With MS1, we obtain for Rb$_{2}$KCu$_{3}$As$_{2}$ [No. 166] an electron effective mass of 0.49 mₑ.
Calculations on the (10-10) surface plane of Sr$_{6}$Pt$_{2}$Au [No. 162] (12.9 Å thick layer) with DFT-HSE06 (remark: doubtful) yield a density of states within about 0.2 eV of the Fermi energy of 0.461 states/eV per atom.
Calculations on the (110) surface plane of CrMn$_{2}$Co [No. 123] (6.0 Å thick layer) with optPBE-vdW (remark: doubtful) yield a work function of 4.94 eV.
With DFT-PBEsol, we obtain for the (10-11) surface plane of V$_{7}$W$_{6}$ [No. 166] (8.4 Å thick layer) a specific surface energy of 3.26 J m-2.
With DFT (LDA), we obtain for Bi$_{2}$Sb$_{2}$S$_{3}$Te$_{3}$ [No. 6] (remark: doubtful: the gap is so narrow that the bands may be inverted) a hole eff. mass (directional harmonic avg.) of 0.197 mₑ.
Calculations on Ta2WVS8 [P3m1] with HSE06+D3(BJ) (remark: doubtful: the cells may be in different spin or electronic states, so their differences needn't come from the stated change) yield a density of states within about 0.4 eV of the Fermi energy of 0.290 states/eV per atom and a spin polarization around the Fermi energy of 6.07 %.
With r2SCAN+rVV10, we obtain for the (100) surface plane of VW$_{8}$ [No. 139] (4.7 Å thick layer) a specific surface energy of 4.59 J m-2.
With DD-PBE0, we obtain for In$_{2}$GaAl$_{3}$N$_{6}$ [No. 6] a calculated largest gap near E$_{F}$ of 2.768 eV and a calculated occupied-unoccupied gap of 2.768 eV.
Calculations on Y$_{5}$RuAg$_{4}$ [No. 123] with DFT-PBEsol yield a lowest zone-centre optic mode frequency (negative when imaginary) of 39.70 1/cm.
With SOGGA, we obtain for Co$_{2}$Pt$_{2}$Ni$_{4}$SiGe$_{3}$ [No. 107] a density of states within about 0.4 eV of the Fermi energy of 0.781 states/eV per atom.
Calculations on neutral antisite Co on the Cu sublattice in CoNi$_{2}$Cu [No. 123] (32-atom host supercell) with DFT-r2SCAN yield an average nearest-neighbor outward relaxation at the defect site of -0.011 Å and a largest host-atom relaxation distance of 0.026 Å.
Calculations on a substitutional Br impurity at the Te site (2-fold site) in Al$_{5}$Sb$_{3}$Te$_{3}$ [No. 6] (site fraction 1/9) with DFT-HSE06 (remark: doubtful: it includes the strain energy of another functional's geometry) yield a ΔE$_{sub}$ of 0.40 eV.
Calculations on Pb$_{3}$Sn$_{2}$S$_{4}$Se [No. 107] with DFT-PBEsol yield a V/N of 25.4 Å³ per atom.
Calculations on Al substituting for Ni in CoNi2Sn4 [R-3m] (12.5% Al) with DFT-HSE06 yield a density of states within about 0.4 eV of the Fermi energy of 0.346 states/eV per atom.
With DFT-r2SCAN, we obtain for a substitutional Ag impurity at the Ni site (site 3 of 5) in HfNi$_{12}$Al$_{3}$ [No. 123] (doped with 2.08% silver) a density of states within about 0.4 eV of the Fermi energy of 0.590 states/eV per atom, a spin polarization around the Fermi energy of -41.60 %, a total spin moment per cell of 9.001 μ_B and a largest on-site spin moment of 0.400 μ_B.
With DFT-r2SCAN, we obtain for neutral antisite Sb on the In sublattice in BaIn$_{2}$Sb [No. 99] (32-atom host supercell) a density of states within about 0.4 eV of the Fermi energy of 0.301 states/eV per atom.
With DFT-r2SCAN, we obtain for Sn substituting for Al (next to 8 Al and 4 Rh) in Rh2Al5 [P63/mmc] (1 in 20) a density of states within about 0.4 eV of the Fermi energy of 0.209 states/eV per atom.
Calculations on a substitutional La impurity at the Ca site (next to 4 Au and 3 Pt) in Ca$_{2}$PtAu [No. 38] (site fraction 1/12) with DFT-r2SCAN yield a lattice parameter a of 4.513 Å, a length of lattice vector b of 3.990 Å, a lattice parameter c of 10.74 Å, a mean dopant–neighbour distance over the 7 closest atoms of 3.065 Å and a volumetric strain based on volume per atom of 1.181 %.
Calculations on CaScPt$_{2}$Ga$_{2}$ [No. 164] with DFT-PBEsol yield an elastic modulus C$_{33}$ of 75.34 GPa, an elastic modulus C$_{44}$ of 27.17 GPa, a ν (Hill average) of 0.326, a polycrystalline P-wave velocity of 3.783 km/s, an isotropic aggregate V$_{S}$ of 1.922 km/s and a θ$_{D}$ from elastic constants of 241.0 K.
Calculations on La$_{4}$SbN$_{2}$ [No. 63] with DFT-PBEsol yield a ΔH$_{f}$ of -1.15 eV/atom.
With r2SCAN+D4, we obtain for a substitutional Na impurity at the Li site in LiInP$_{2}$O$_{7}$ (lithium indium pyrophosphate) [No. 4] (site fraction 1/6) (remark: doubtful: the cell isn't fully relaxed) a ΔE$_{sub}$ of 0.25 eV.
With BEEF-vdW, we obtain for Y$_{5}$ScN$_{6}$ [No. 12] (remark: doubtful: the gap is so narrow that the bands may be inverted) a hole eff. mass (directional harmonic avg.) of 0.384 mₑ.
With DFT-PBEsol, we obtain for a (001) surface slab of La$_{5}$RuTe$_{4}$ (about 10 Å thick, orientation given in the ordered crystal's axes, with titanium in place of the outermost ruthenium) a density of states within about 0.2 eV of the Fermi energy of 0.869 states/eV per atom, a spin polarization around the Fermi energy of 23.98 % and a largest on-site spin moment of 1.896 μ_B.
Calculations on a substitutional Zn impurity at the Co site in CoAg [No. 166] (site fraction 1/16) with DFT-PBEsol yield a density of states within about 0.4 eV of the Fermi energy of 1.073 states/eV per atom, a spin polarization around the Fermi energy of -72.15 %, a total spin moment per cell of 24.66 μ_B and a largest on-site spin moment of 1.772 μ_B.
Calculations on the (11-20) surface plane of Sc$_{2}$Au$_{4}$ZnGa [No. 166] (6.9 Å thick layer) with PET-OMat-S (machine-learned potential) yield a specific surface energy of 0.95 J m-2.
With mBEEF, we obtain for a substitutional Cs impurity at the Ba site (next to 4 Cl and 2 Si) in Ba$_{4}$SiCl$_{4}$ [No. 12] (site fraction 1/12) (remark: doubtful: it includes the strain energy of another functional's geometry) a ΔE$_{sub}$ of 1.33 eV.
Calculations on Pd3NiSi4 [Pm] with DFT-r2SCAN yield a density of states within about 0.4 eV of the Fermi energy of 0.281 states/eV per atom.
Calculations on a substitutional I impurity at the Te site (site 2 of 3) in Pt$_{4}$S$_{2}$Se$_{3}$Te$_{3}$ [No. 6] (doped with 16.7% iodine) with vdW-DF3-opt2 yield a density of states within about 0.4 eV of the Fermi energy of 0.346 states/eV per atom.
Calculations on the (11-20) surface plane of Cd$_{4}$HgSTe$_{4}$ [No. 160] (6.8 Å thick layer) with DFT-r2SCAN yield a calculated band gap of 1.65 eV.
With OFR2, we obtain for MgIn$_{2}$Y$_{3}$Zn$_{3}$ [No. 38] (remark: doubtful: it includes the strain energy of another functional's geometry) an alloy formation enthalpy from the P-62m parent compounds MgYZn and InYZn of -29.13 meV/atom.
Calculations on SrAg$_{2}$SnS$_{3}$Se [No. 1] with PBE0-1/3 yield a calculated largest gap near E$_{F}$ of 2.289 eV and a calculated occupied-unoccupied gap of 2.289 eV.
Calculations on the (010) surface plane of NiAu$_{5}$Cu$_{6}$ [No. 65] (17.5 Å thick layer) with HISS yield a calculated band gap of 0.00 eV.